DFT results

## In2Ga4As5N in Cm
PBE results
mean N–neighbor distance (4 nearest neighbors): 2.143 Å
mean As–neighbor distance (4 nearest neighbors): 2.552 Å

## hafnium titanate in Pc
PBEsol results
remark: doubtful: the pseudopotential, basis or grid may have caused an error
density: 7.458 g/cm^3
a: 4.942 Å
b-axis length: 4.957 Å
unit cell dimension c: 5.314 Å
mean Hf–neighbor distance (7 nearest neighbors): 2.133 Å
experiment: HfTiO4 (Pbcn): density = 7.21 g/cm³

## Al₃P₂As in C222, Cd dopant on an Al site (next to 1 As and 3 P), site fraction 1/12
LDA results
computed widest gap in the density of states around EF: 1.011 eV
computed energy gap between occupied and unoccupied states: 0.000 eV

## Fe₃Co₂Pt in P4/mmm
PBE results
net magnetic moment μ: 2.0 Bohr magnetons per atom